Calculated properties

| compound | symmetry | system | method | min. optical phonon freq. at Γ (imag. as negative) [cm^-1] |
|---|---|---|---|---|
| Cd2Zn3S2Te3 | R3m, no. 160 | +0.8% (0001) biaxial strain | Stillinger-Weber (force field) | 36.36 |
| TiAs2S6 | R3, no. 146 | -0.75% (0001) biaxial strain | PET-OMAD-S+D3(BJ) (machine-learned potential) | 74.56 |